DFT results

crystal & functional & remark & result \\
\hline
the reaction C2H6* → 2 CH3* on Mo(111) & r2SCAN+rVV10//rev-vdW-DF2 & the same calculation in rev-vdW-DF2 missed its lab check & activation barrier from the adsorbed reactant 2.00 eV; energy of the transition state relative to the gas-phase reactant 1.59 eV \\
decomposition of adsorbed OCCHCO to adsorbed CHCO and adsorbed CO on the Ru(10-11) surface & RPBE//rev-vdW-DF2 & - & activation barrier from the adsorbed reactant 0.69 eV \\